First-principles data

| Formula | Space group | System | experiment | Theory | Result |
|---|---|---|---|---|---|
| WTe2 | - | sheet | - | HSE06 | VBM depth below vacuum 4.98 eV |
| ordered Sn0.75Ge0.25O2 | Pmmm, no. 47 | - | - | PBEsol | mass per unit volume 6.673 g cm⁻³; average nearest-neighbor distance ⟨d_NN⟩ 1.997 Å |
| ReFe3N | Pm-3m, no. 221 | - | - | MACE-MPA-0 (machine-learned potential) | lowest Γ-point phonon frequency excluding acoustic modes (imaginary reported as negative) 17.19 cm⁻¹ |
| Li2Co3TaO8 | R-3m, no. 166 | - | - | PBE | Debye temperature derived from elastic moduli 505.3 K |
| SrTiO3 | P4mm | - | SrTiO3 (cubic, Pm-3m): formation enthalpy -1670.7 kJ/mol (298 K) | SevenNet-l3i5+D3(BJ) (machine-learned potential) | E_f -3.24 eV/atom |
| thortveitite-type indium germanate | C2/m, no. 12 | -1.6% uniaxial deformation along [100] | - | PET-OMat-S (machine-learned potential) | strain energy per atom 1.323 meV per atom; uniaxial stress (+ tensile, − compressive) -1.929 GPa |
| ordered LiTa0.5Nb0.5O3 | C2, no. 5 | -0.5% uniaxial deformation along [010] | - | HSE06@PBE | computed smallest valence-to-conduction band gap at the same k-point 5.896 eV |
| Ga2AlSbAs2 | I-4m2, no. 119 | - | - | WC | computed smallest valence-to-conduction band gap at the same k-point 0.221 eV |
| YScSi2O7 | C2/m, no. 12 | ordered C2 structure with 67% unlike-atom pairs | - | PBEsol | E_f -3.28 eV/atom |
| ordered Na0.5Li0.5Ta0.5Nb0.5O3 | R3, no. 146 | - | - | PBE | computed smallest valence-to-conduction band gap at the same k-point 3.252 eV |
| SnZnS2 | Cm | - | - | LDA | computed bandgap energy 0.95 eV |
| NiFe | R-3m, no. 166 | biaxially strained by -1.6% in the (0001) plane | - | PBE | out-of-plane strain ε_⊥ for the (0001) orientation 0.825 % |